PBEsol gives neutral interstitial F in AcHgO6I (P312) (cell size N_atoms = 27) a total spin magnetic moment of the cell of 1 μ_B and a maximum local spin moment of 0.145 μ_B.
r2SCAN predicts that Te at the I position in CsRbBrI (P4/mmm) (12.5% Te doping) has a total spin magnetic moment of the cell of 1 μ_B and a maximum local spin moment of 0.451 μ_B.
TM predicts that a neutral Br-site vacancy in InSb2O4Br (P4/mmm) (cell size N_atoms = 32) (remark: doubtful) has a total spin magnetic moment of the cell of 0.000 μ_B and a maximum local spin moment of 0.000 μ_B.
sX-LDA predicts that Sn at the Bi position in In2PBi (I-42d) (1 of 8 replaced) (remark: doubtful) has a total spin magnetic moment of the cell of 1 μ_B.